| formula | space group | case | theory | remark | ²⁹Si HFC A<sub>xx</sub> (principal value of smallest magnitude) [MHz] | ²⁹Si hyperfine parameter A<sub>2</sub> (principal values ordered by magnitude) [MHz] | ²⁹Si principal hyperfine coupling constant of largest magnitude [MHz] |
|---|---|---|---|---|---|---|---|
| diamond cubic Si | Fd-3m | Bi on Si's site, charge 0, spin 1/2, about Td symmetry, nucleus: Si with 4 Si at 2.36 Å, 4.48 Å from the atom with the most spin, mean of 6 alike | HSE06 | the cell is far too small for this state; the isotropic part lacks core polarization | -24.6 | -24.8 | -25.0 |